Calculated properties

MgIn2Sn [Cmmm] by PBEsol (remark: doubtful: the cell and its end members may not have kept one structure) -> mixing enthalpy with respect to Cmmm In3Sn and Cmmm Mg3Sn -26.34 meV atom⁻¹